Computed values

- Zr5HgIn4 (P4/mmm): DFT-r2SCAN per-atom electron population of the occupied In(5p) states 2.3, occupied In 5p band center relative to the Fermi level -2.80 eV
- CaNiCuP2 (I-4m2): DFT-r2SCAN nearest-neighbour spacing d(P–P) 2.28 Å, minimum Cu–P interatomic distance 2.32 Å, minimum Ni–P interatomic distance 2.32 Å, minimum Ca–P interatomic distance 3.00 Å
- Au5Ca6P (Immm, no. 71): DFT-r2SCAN ε_2^inter(3 eV) 8.1, ε_2^inter(5 eV) 5.6
- Zn4Ni4Ca3 (I-43m, no. 217): DFT-r2SCAN intraband plasma frequency 3.24 eV, root-mean-square Fermi velocity 3.00 ×10⁵ m/s, interconnect figure of merit ρλ 16.8 ×10⁻¹⁶ Ω m²